DFT results

Q: What does Boltzmann equation in the hybrid HSE06 give for cubic Sc2O3 in Ia-3?
A: The fractional contribution of the wave-like channel to κph at T = 300 K (BTE, HSE06 force constants) is 8.69 %, the max-to-min anisotropy ratio of the phonon thermal conductivity at 300 K from HSE06 BTE calculations is 1.00, the smallest eigenvalue of κ_lat (HSE06, phonon BTE, T = 300 K) is 14.25 W m-1 K-1, the mean relative phonon linewidth at 300 K (BTE, HSE06) is 1.21 % and the HSE06 lattice thermal conductivity κ_lat at 300 K, averaged over x, y and z is 14.3 W m-1 K-1.
When it is measured, the thermal conductivity is 16.5 W/(m K) (bixbyite, 303 K, undoped).